Calculated properties

* barium strontium oxide BaSr2O3 [Immm]: AM05 (remark: doubtful) average electron effective mass 0.49 mₑ
* Ge2BO3Br [P321]: HSE06 calculated direct band gap 4.199 eV
* Pd3PtAg2S6 [P-3m1], at 16 GPa: PET-OMat-S (machine-learned potential) lowest zone-centre optic mode frequency (negative when imaginary) 82.04 cm^-1
* Al2Ga2AsSb3 [Pmm2]: PBEsol polycrystalline longitudinal sound velocity 4.535 km/s, isotropic aggregate V_S 2.582 km/s, Debye characteristic temperature from elastic data 284.0 K